DFT results

Compound, Case, Method, Remark, Result
"aqueous cleavage of the Ge-Si bond of GeH-Si at a corner of a ten-atom cage cut from silicon and capped with H, as on a (111) face, with Si elsewhere (a cluster model of SiGe) by F⁻", "plus 3 explicit H2O, etchant conc. 1 M, proceeding directly with no adduct on a path other than the lowest found", LC-ωPBE-D3(BJ)/SMD//B3LYP-D4, "this method missed its lab check; rough, as a constrained structure stands in for a saddle; ωB97M-V's barriers for Ge and SiGe are far above those from measured etch rates", Gibbs energy of activation at 25 °C taken as the largest increase from the reactants or any preceding minimum 191.4 kJ/mol
isolated system of one neutral lutetium atom and one neutral thallium atom, "lowest potential curve found, separated-atom asymptote set to zero", scalar-relativistic PBE0, not checked against measurements, E_int at R = 1 Å 318.8 eV; E_int at R = 1.1 Å 203.1 eV